At the r2SCAN+rVV10 level, HgAu$_{2}$Se$_{2}$ (space group Cmce, No. 64) shows a first-step O$_{2}$ uptake by mass of 3.5 %. At the r2SCAN+D4 level, HgTe (space group Pnma) shows a first-step O$_{2}$ uptake by mass of 9.7 %. At the DFT (r2SCAN) level, cubic PbPd₂Er (space group Fm-3m) shows a first-step O$_{2}$ uptake by mass of 1.7 %. According to r2SCAN+rVV10, RbInTe$_{3}$ (space group P2$_{1}$/c, No. 14) has a first-step O$_{2}$ uptake by mass of 4.1 %. According to DFT (r2SCAN), Bi$_{2}$S$_{11}$ (space group P$\bar{1}$, No. 2) has a first-step O$_{2}$ uptake by mass of 24.9 %. According to DFT (r2SCAN), delafossite CuTaN2 (space group R-3m) has a first-step O$_{2}$ uptake by mass of 5.9 %. At the r2SCAN+rVV10 level, CsHg$_{2}$Se$_{3}$ (space group C2, No. 5) shows a first-step O$_{2}$ uptake by mass of 0.6 %. According to DFT (r2SCAN), Cu$_{9}$O$_{8}$ (space group P$\bar{1}$, No. 2) (species: O2, start: crystal) has a first-step O$_{2}$ uptake by mass of 2.3 %.